| compound | space group | method | result |
|---|---|---|---|
| intermetallic ZrFeCo | #74 | r2SCAN meta-GGA | calculated band gap 0.00 eV |
| lithium platinum hydride (Li₂PtH₄) | #139 | r2SCAN meta-GGA | volume 9.4 A^3/atom |